Computed values

crystal & symmetry & case & theory & remark & result \\
\hline
KCdCl3 & Pm-3m & neutral Cd vacancy, 40-atom cell & PBEsol & - & avg. 1NN radial relaxation around the defect (+ outward, − inward) 0.096 Å; maximum atomic displacement in the host lattice 0.321 Å \\
(0 1 0) Al$_{3}$CuNiCo surface & Amm2, orthorhombic & thickness t = 4.1 Å & vdW-DF-cx & doubtful: it includes the strain energy of another functional's geometry & surface energy γ 1.99 J/m² \\